Simulation summary

r2SCAN meta-GGA predicts that Sr$_2$Rh$_7$P$_6$ [P-42$_1$m] has a principal EFG component V$_{zz}$ at the Sr site of -1.92 ×10²¹ V/m², a Sr quadrupolar asymmetry parameter η$_Q$ of 0.69, a size of the Sr NMR quadrupolar coupling C$_Q$ of 14.1 MHz and a highest Sr NQR frequency of 2.27 MHz.